Computed values

La3MnFeS7 [P63] | r²SCAN | mean spins with what they induce (Mn): 4.89 μB | mean spins with what they induce (Fe): 4.9 μB
FrBa2Cr2F11 [No. 139] | HSE | computed least direct gap: 5.91 eV | computed band gap with spin-orbit coupling: 5.88 eV